Computed values

Calculations on electrons in Cu3NbSe3S [R3m] with HSE06 + spin-orbit coupling yield a Seebeck coefficient at 900 K (doping 1e+18 per cm³) of -738 μV/K, a Seebeck coefficient at 900 K (doping 1e+19 per cm³) of -539 μV/K, a Seebeck coefficient at 900 K (doping 1e+20 per cm³) of -342 μV/K and a Seebeck coefficient at 900 K (doping 1e+21 per cm³) of -151 μV/K.

Calculations on beta-InSe [P6_3/mmc] with r2SCAN yield a band gap's slope at 300 K (by vibrations at a fixed lattice) of -0.35 meV/K, a band gap's zero point shift (by vibrations at a fixed lattice) of -46 meV and a band gap's shift at 300 K (by vibrations at a fixed lattice) of -128 meV.